{"formula": "amorphous HfO2 with 6.7 OH per nm², then modified (OH replaced by Cl: 1.7 per nm²)", "case": "recoil ejection of HfCl from the surface, kick along the outward normal to the group HfCl as a whole with ligands that it shared with its neighbours, which has 6 Hf-O and 1 Cl-Hf bonds to the surface and whose Hf lies 3.57 Å below the highest atom, 1.19 nm² cell at 0 K", "xc": "r²SCAN", "remark": "not checked against measurements; a learned potential made the glass", "energy to remove a neutral HfCl fragment to infinity without any relaxation [eV]": 22.00}